Computed values

formula	space group	system	functional	remark	result
La24BiTi7O48	Cm	-	DFT-HSE06	-	average volume per atom 16.2 A^3/atom
As$_{2}$Co$_{2}$Nd	I4/mmm	-	DFT-r2SCAN	-	formation energy -0.73 eV per atom
Ag$_{3}$Cu$_{3}$P$_{2}$S$_{8}$	P1	interstitial Co	the study of a defect (r²SCAN, against HSE06's band edges)	-	energy of formation of the defect with the Fermi energy at the gap centre, in the growth limit that favours it 2.19 eV; formation energy of the interstitial with the Fermi level at midgap, referenced to the pure element 1.26 eV
YHf3N4	P63/mmc	-	DFT-r2SCAN	-	net magnetization 0.00 μB per atom
KO$_{14}$V$_{8}$	Pmc2$_{1}$	-	DFT-r2SCAN	the magnetic order is undecided	max. atomic moment 1.01 Bohr magnetons; net magnetization 0.00 T; absolute DOS spin polarization at E$_{F}$ 0.00 %; FM stabilisation energy against the most favourable competing order -36 meV per magnetic atom
CrO$_{8}$PdW$_{2}$	Cmmm	-	DFT-r2SCAN	-	density 8.14 g cm⁻³; decomposition energy (negative if stable) 180 meV atom⁻¹; cohesive energy (E$_{coh}$) 5.78 eV per atom; N(E$_{F}$) 0.06 per eV per atom
Ag$_{3}$O$_{4}$Sb (111) surface	P4$_{1}$22	-	DFT-r2SCAN	-	surface energy 0.73 J m⁻²
Ba$_{2}$O$_{8}$Si$_{2}$Ti	P4bm	-	r²SCAN+U ΔSCF, scaled to measurement	-	estimated E$_{abs}$ (Ce³⁺, lowest 4f→5d) 3.71 eV